Calculations on InRhF6 (space group C2/m, #12) (T = 300 K) with r2SCAN+rVV10 yield a cubic forces at classical thermal displacements percent of harmonic of 18, a four phonon percent of heat carrying phonons scattering of 30 and a tunnelling percent of conductivity of 14. Calculations on Sc2Zr5O13 (space group R3, #146) (T = 300 K) with r2SCAN yield a cubic forces at classical thermal displacements percent of harmonic of 12, a four phonon percent of heat carrying phonons scattering of 8 and a tunnelling percent of conductivity of 59. Calculations on Cu2MnSiS4 (space group I-42m) (at 600 K) with r2SCAN yield a cubic forces at classical thermal displacements percent of harmonic of 28, a four phonon percent of heat carrying phonons scattering of 25 and a tunnelling percent of conductivity of 9. Calculations on LaAgSe2 (space group P2_1/c, #14) (T = 300 K) with r2SCAN+rVV10 yield a cubic forces at classical thermal displacements percent of harmonic of 22, a four phonon percent of heat carrying phonons scattering of 12 and a tunnelling percent of conductivity of 22. With r2SCAN+rVV10, we obtain for CsGdCdTe3 (space group Cmcm) (at 300 K) a cubic forces at classical thermal displacements percent of harmonic of 23, a four phonon percent of heat carrying phonons scattering of 12 and a tunnelling percent of conductivity of 7. Calculations on 2H-CuFeO2 (space group P63/mmc) (at 300 K) with r2SCAN+U yield a cubic forces at classical thermal displacements percent of harmonic of 18, a four phonon percent of heat carrying phonons scattering of 17 and a tunnelling percent of conductivity of 1. Calculations on AgS2 (space group C2/m, #12) (T = 300 K) with r2SCAN+rVV10 yield a cubic forces at classical thermal displacements percent of harmonic of 21, a four phonon percent of heat carrying phonons scattering of 22 and a tunnelling percent of conductivity of 3. With r2SCAN+rVV10, we obtain for Sn3Se4 (space group R-3m) (at 300 K) a cubic forces at classical thermal displacements percent of harmonic of 24, a four phonon percent of heat carrying phonons scattering of 8 and a tunnelling percent of conductivity of 6. Calculations on vanadyl hydroxide (space group C2/c, #15) (T = 300 K) with r2SCAN+U+rVV10 yield a cubic forces at classical thermal displacements percent of harmonic of 18, a four phonon percent of heat carrying phonons scattering of 8 and a tunnelling percent of conductivity of 1. With r2SCAN+rVV10, we obtain for AgIn2PSe2 (space group I-4m2, #119) (T = 300 K) a cubic forces at classical thermal displacements percent of harmonic of 21, a four phonon percent of heat carrying phonons scattering of 39 and a tunnelling percent of conductivity of 8. Calculations on MgNi2O3 (space group Immm, #71) (T = 600 K) with r2SCAN+U yield a cubic forces at classical thermal displacements percent of harmonic of 23, a four phonon percent of heat carrying phonons scattering of 13 and a tunnelling percent of conductivity of 3. With r2SCAN, we obtain for Pr3Si2O7Cl3 (space group P2_1, #4) (T = 300 K) a cubic forces at classical thermal displacements percent of harmonic of 14, a four phonon percent of heat carrying phonons scattering of 7 and a tunnelling percent of conductivity of 21. Calculations on SrZn(SeO4)2 (space group R-3, #148) (T = 300 K) with r2SCAN yield a cubic forces at classical thermal displacements percent of harmonic of 15, a four phonon percent of heat carrying phonons scattering of 19 and a tunnelling percent of conductivity of 33. With r2SCAN+rVV10, we obtain for LuSBr (space group Pmmn, #59) (T = 300 K) a cubic forces at classical thermal displacements percent of harmonic of 19, a four phonon percent of heat carrying phonons scattering of 18 and a tunnelling percent of conductivity of 2. Calculations on chalcopyrite AgGaSe2 (space group I-42d) (at 300 K) with r2SCAN+rVV10 yield a cubic forces at classical thermal displacements percent of harmonic of 22, a four phonon percent of heat carrying phonons scattering of 34 and a tunnelling percent of conductivity of 20. With r2SCAN, we obtain for CuScOTe (space group P4/nmm, #129) (T = 300 K) a cubic forces at classical thermal displacements percent of harmonic of 19, a four phonon percent of heat carrying phonons scattering of 13 and a tunnelling percent of conductivity of 11. Calculations on diyttrium carbide electride (T = 300 K) with r2SCAN+rVV10 yield a cubic forces at classical thermal displacements percent of harmonic of 17, a four phonon percent of heat carrying phonons scattering of 4 and a tunnelling percent of conductivity of 0.00. With r2SCAN, we obtain for YHSe (space group P-6m2) (at 300 K) a cubic forces at classical thermal displacements percent of harmonic of 14, a four phonon percent of heat carrying phonons scattering of 12 and a tunnelling percent of conductivity of 0.00. Calculations on Cs2Pt3Se4 (space group Fmmm, #69) (T = 300 K) with r2SCAN+rVV10 yield a cubic forces at classical thermal displacements percent of harmonic of 21, a four phonon percent of heat carrying phonons scattering of 16 and a tunnelling percent of conductivity of 4. Calculations on Sr2ZnBiP (space group P2_1/m, #11) (T = 300 K) with r2SCAN+rVV10 yield a cubic forces at classical thermal displacements percent of harmonic of 21, a four phonon percent of heat carrying phonons scattering of 10 and a tunnelling percent of conductivity of 4. With r2SCAN, we obtain for alpha-iron tetraphosphide (T = 300 K) a cubic forces at classical thermal displacements percent of harmonic of 11, a four phonon percent of heat carrying phonons scattering of 3 and a tunnelling percent of conductivity of 1. Calculations on V4Al23 (space group P6_3/mmc, #194) (T = 600 K) with r2SCAN yield a cubic forces at classical thermal displacements percent of harmonic of 22, a four phonon percent of heat carrying phonons scattering of 8 and a tunnelling percent of conductivity of 32. Calculations on Gd6BiO12 (space group R-3, #148) (T = 300 K) with r2SCAN yield a cubic forces at classical thermal displacements percent of harmonic of 18, a four phonon percent of heat carrying phonons scattering of 4 and a tunnelling percent of conductivity of 8. Calculations on CrTiVSe4 (space group Cm, #8) (T = 300 K) with r2SCAN yield a cubic forces at classical thermal displacements percent of harmonic of 18, a four phonon percent of heat carrying phonons scattering of 4 and a tunnelling percent of conductivity of 2.